DFT results

The (100) surface of TaRuRhGa [I-4m2] (4.1 Å film) was studied in AM05, where its calculated band gap equals 0.00 eV. Within DFT-LDA, Ca<sub>2</sub>H<sub>3</sub>Br (11-20) [No. 164] (thickness t = 11.6 Å) (remark: doubtful: it includes the strain energy of another functional's geometry) is found to have an E<sub>surf</sub> of 0.66 J m-2. A V<sub>Mo</sub><sup>0</sup> center (next to 8 Mo) in NbMo<sub>3</sub> [No. 123] (32-site supercell) was studied in MS-B86bl, where its density of states within about 0.4 eV of the Fermi energy equals 0.674 states/eV per atom. An In<sub>Sc</sub><sup>0</sup> center (site 4 of 4) in Sc<sub>4</sub>In<sub>2</sub>AlN<sub>7</sub> [No. 44] (vs. pure elements, 28 atoms/cell) was studied in r2SCAN+D3(BJ)-ATM+SOC, where its E<sub>f</sub> equals 4.79 eV. Cu<sub>2</sub>InO<sub>4</sub> [No. 88] was studied in PBEsol+DMFT, where its largest local d moment surviving at long times in the paramagnet equals 0.327 μB and its instantaneous d-shell moment (maximum over sites) equals 0.862 μB. Ba4MgIn [P4/mmm] was studied in OFR2 (remark: doubtful), where its density of states within about 0.2 eV of the Fermi energy equals 0.832 states/eV per atom. Ni<sub>3</sub>Cu<sub>7</sub> [No. 12] was studied in GGA-PBEsol (remark: without LO-TO splitting), where its ω<sub>max</sub>(Γ) equals 280 cm^-1. A Mn<sub>In</sub><sup>0</sup> center in Zr<sub>6</sub>MnIn<sub>2</sub> [No. 189] (27-site supercell) was studied in r2SCAN+rVV10, where its density of states within about 0.4 eV of the Fermi energy equals 1.117 states/eV per atom. Within SOGGA, NbAu<sub>2</sub>Zn<sub>3</sub> (1 0 1) [No. 123] (thickness t = 5.5 Å) is found to have a density of states within about 0.2 eV of the Fermi energy of 0.603 states/eV per atom. Within r²SCAN, a V<sub>Pt</sub><sup>0</sup> center (site 6 of 7) in Pt<sub>11</sub>In<sub>5</sub> [No. 10] (Pt-rich limit, 32-atom supercell) is found to have an E<sub>f</sub> of 1.00 eV. A sheet of Li2HOCl [P4mm] (1 layer) was studied in r2SCAN+D3(BJ), where its formation energy equals -1.72 eV/atom. Hf<sub>4</sub>Se<sub>3</sub>STe<sub>4</sub> [No. 8] was studied in HSE06+D3(BJ) (remark: doubtful: it includes the strain energy of another functional's geometry), where its formation energy equals -1.27 eV/atom. Within r²SCAN, ordered Fe<sub>2</sub>Ga<sub>0.5</sub>Al<sub>2.5</sub> (1 1 0) [No. 123] (thickness t = 8.2 Å) is found to have a density of states within about 0.2 eV of the Fermi energy of 0.506 states/eV per atom, an electron spin polarization in an energy window around E<sub>F</sub> of -21.96 % and a highest spin magnetic moment among all atomic sites of 2.490 μB. Pb substituting for Al in PdAl2 [Fm-3m] (1 in 32) was studied in SOGGA (remark: doubtful), where its density of states within about 0.4 eV of the Fermi energy equals 0.331 states/eV per atom. Within r²SCAN, a Se<sub>Te</sub> center in MoCu<sub>3</sub>Te<sub>4</sub> [No. 215] (substitution level 1/16) is found to have an a of 5.877 Å, a mean dopant–neighbour distance over the 4 closest atoms of 2.428 Å and a change in average atomic volume of -0.839 %. Sb substituting for Te (site 1 of 4) in HfZr2Se2Te4 [P1] (1 in 16) was studied in rVV10, where its substitutional energy equals 1.25 eV. Mg<sub>6</sub>In<sub>2</sub>Ga [No. 71] was studied in MS-PBEl (remark: doubtful: it includes the strain energy of another functional's geometry), where its formation energy equals -0.11 eV/atom. Within r²SCAN, Nb<sub>2</sub>V<sub>2</sub>C<sub>3</sub> [No. 12] is found to have a calculated band gap of 0.00 eV. Within HSE, an Al<sub>Co</sub> center (site 2 of 3) in Ti<sub>6</sub>MoCo<sub>5</sub> [No. 12] (substitution level 1/15) (remark: doubtful: the cells may be in different spin or electronic states, so their differences needn't come from the stated change) is found to have a density of states within about 0.4 eV of the Fermi energy of 0.377 states/eV per atom and a total spin moment m<sub>s</sub> of the cell of 8.489 μB. BaPbSrCaTe<sub>4</sub> [No. 10] was studied in r²SCAN, where its volume equals 37.6 Å³/atom. A P<sub>N</sub> center (site 7 of 7) in V<sub>2</sub>W<sub>6</sub>CN<sub>7</sub> [No. 156] (14.3% P doping) was studied in PBEsol+DMFT, where its largest local d moment surviving at long times in the paramagnet equals 0.237 μB and its instantaneous d-shell moment (maximum over sites) equals 1.805 μB. Se substituting for As in chalcopyrite ZnSnAs2 [I-42d] (1 in 16) was studied in HSE (remark: doubtful: it includes the strain energy of another functional's geometry), where its substitutional energy equals 0.38 eV. Within r²SCAN, Ti<sub>4</sub>Co<sub>3</sub>IrRh<sub>4</sub> [No. 13] (remark: doubtful: the cells may be in different spin or electronic states, so their differences needn't come from the stated change) is found to have a mixing energy relative to TiIrRh and TiCoRh in the P2/c structure of 33.97 meV per atom. A Sn<sub>Al</sub> center in NiAs-type AlAs (substitution level 1/18) was studied in BEEF-vdW, where its density of states within about 0.4 eV of the Fermi energy equals 0.207 states/eV per atom.